Computed values

Within optB86b-vdW, the bilayer with PtS2 below and PtSSe above, AbC BaC stacking, PtSSe layered S-Pt-Se from the bottom (anion positions in capital letters, lowest plane first, strained to remove the lattice mismatch) (remark: not checked against measurements) is found to have an electrostatic potential offset between vacuum plateaus (top minus bottom) of 594.2 mV, a rigid-layer shear mode frequency of 19.6 1/cm and a rigid-layer compressional mode frequency of 29.9 1/cm.